Within B3LYP-D4/C-PCM with no outer waters, aqueous [MgF(OH)(H2O)4] (distorted octahedral, singlet) is found to have a r(Mg–F) of 1.898 angstrom, a Mg–OH distance of 2.014 angstrom, a shortest Mg–O(aqua) bond length of 2.131 angstrom and a maximum Mg–O distance to coordinated water of 2.272 angstrom.